First-principles data

| compound | system | method | remark | result |
|---|---|---|---|---|
| N dangling bond (backed by three Ga) with O in place of the N near the interface of Al2O3 on Al0.25Ga0.75N(0001) | in the Al₀.₂₅Ga₀.₇₅N, 1.2 Å away from interface 2 with Al₂O₃, nitrogen face (000-1) | HSE06 | one site in one model; not checked against measurements | passivation reaction energy (negative if exothermic) exchanging atoms with O2 molecules and N2 molecules (Fermi level at mid-gap of Al0.25Ga0.75N) -4.09 eV |
| an N dangling bond (backed by two Al and one Ga) with O in place of the N near the interface of SiO2 on the polar faces of Al0.25Ga0.75N | 1.0 Å into the Al0.25Ga0.75N from interface 2, the N face, (000-1), of Al0.25Ga0.75N against SiO2 | HISS | one site in one model; not checked against measurements | passivation reaction energy (negative if exothermic) exchanging atoms with O2 molecules and N2 molecules (Fermi level at mid-gap of Al0.25Ga0.75N) -4.67 eV |
| N dangling bond (backed by two Si) with O in place of the N near the interface of Si4O5N2 on Si(001) | d_int = 3.7 Å (in a-Si₄O₅N₂, from interface #2) | HISS | one site in one model; not checked against measurements | passivation reaction energy (negative if exothermic) exchanging atoms with O2 molecules and N2 molecules (Fermi level at mid-gap of Si) -4.91 eV |
| N dangling bond (backed by two Si) with O in place of the N near the interface of nitrided SiO2 on Si0.75Ge0.25(110) strained to Si | 0.2 Å from interface 2 on the Si₀.₇₅Ge₀.₂₅ side | HISS | one site in one model; the defect moves or rebonds away from this site; not checked against measurements | passivation reaction energy (negative if exothermic) exchanging atoms with O2 molecules and N2 molecules (Fermi level at mid-gap of Si0.75Ge0.25) -3.76 eV |
| N dangling bond (backed by three Ga) with O in place of the N near the interface of SiO2 on the polar faces of GaN | in the GaN, 1.0 Å away from interface 2 with SiO₂, nitrogen face (000-1) | HSE06 | one site in one model; not checked against measurements | passivation reaction energy (negative if exothermic) exchanging atoms with O2 molecules and N2 molecules (Fermi level at mid-gap of GaN) -4.32 eV |